{"formula": "Hf3Nb3Ge2Si", "sg": "P-62m", "xc": "SevenNet-0 (machine-learned potential)", "B0 [GPa]": 157}
{"formula": "IrCu₃Al₄", "sg": "P4/mmm", "xc": "MACE-MPA-0 (machine-learned potential)", "B0 [GPa]": 147}
{"formula": "Pt5PbGe", "sg": "P4/mmm", "xc": "PBEsol", "B0 [GPa]": 204}
{"formula": "Cu₃Ag₆In₂", "sg": "C2/m", "case": "lattice parameters set to Au₃Ag₆In₂ values", "xc": "PBEsol", "B0 [GPa]": 69}